DFT results

Task: estimate the DFT-r2SCAN result for the recoil ejection of F from the surface of (111) surface of copper, initially bare, with 9.1 fluorine atoms added per square nanometer (outermost F atom with 3 F-Cu bonds to the surface, recoil along the outward surface normal, 0.66 nm² cell, 0 K).
Answer: mean d_F-Cu to the surface prior to the kick 2.06 angstrom, Bader charge on the kicked F atom before the kick -0.67 e and mean Bader charge ⟨q_Cu⟩ of its bonding partners before the recoil 0.33 e